Simulation summary

Crystal  Space group  Theory  Remark  Energy of mixing ΔE_mix (reference states: Pb₂SnHfO₆ and Ca₂SnHfO₆, both in space group P4mm) [meV/atom]
CaPbSnHfO6  Pmm2  DFT-PBE  doubtful: the cell and its end members may not have kept one structure  0.455